Calculated properties

At the HSE level, a silver-for-zinc substitution (5-fold site) in tetragonal BaPtZn3 (I4mm, No. 107) (sublattice concentration 1/15) shows a substitutional energy of 0.04 eV.